DFT results

bare β-Si3N4(0001), reaction SiH2(NEt2)2 → SiH2(NEt2)* + NEt2* (dissociative adsorption), 1.50 nm² cell / rev-vdW-DF2//r2SCAN+rVV10 (remark: r2SCAN+rVV10 missed its lab check on barriers; other bonds change too) / ΔE‡_rev 4.16 eV
Ge(100)(2×1) with two H atoms per dimer (one on each Ge), etch step (*Ge)GeH3 + *Ge-H → *Ge + *Ge + GeH4(g) (GeH4 leaving, with a neighbour's H; once the site has reacted with 2 H2), computational cell spanning 1.28 nm² in the surface plane / rev-vdW-DF2//r2SCAN+rVV10 (remark: r2SCAN+rVV10 missed its lab check on barriers; may include the relief of strain in an etched pit) / reverse barrier height measured from the adsorbed product state 0.49 eV
(101) surface of α-cristobalite SiO₂ with 4.9 Q³ silanols per nm², reaction O-AlMe(OiPr)* + NH2 → O-AlMe(OCMe2)* + NH3 (hydrogen abstraction by a radical; following O-H* + AlMe2(OiPr) → O-AlMe(OiPr)* + CH4; the grafted Al is bonded to one O and one OH of the surface), calculated in a cell of 1.63 square nanometers / HSE06-D3(BJ)//r2SCAN+rVV10 (remark: not checked against measurements; depends by tenths of an eV on whether the radical is hydrogen-bonded; depends on whether the radical takes a hydrogen bond; other bonds change too; the saddle may be that of another motion) / Ea,rev (from adsorbed products) 1.10 eV / overall energy barrier including desorption (largest rise from any state to a subsequent one) 1.08 eV
otherwise H-terminated Si(001)-(2×1) with nonrebonded SB steps, reaction BH2* + H* → BH* + H2(g) (elimination from an adsorbed fragment; the group's H leaves with the other site's H) at two neighbouring atoms of a step's edge (Si-BH2 and Si-H), cell cross-section 4.73 nm² parallel to the surface / r2SCAN+rVV10 (remark: not checked against measurements; a spin crossing wasn't calculated; other bonds change too; the path's product lies well above the lowest) / activation energy of the reverse reaction starting from the adsorbed products 0.22 eV